Calculated properties

| Formula | Symmetry | System | Method | Proportion of states on the magnetic ions at that gap's poorer edge [%] |
|---|---|---|---|---|
| MnIn2GaO6 | P-6m2, hexagonal | double counting: following, kelvin: 600 | PBEsol+DMFT at 600 K | 68 |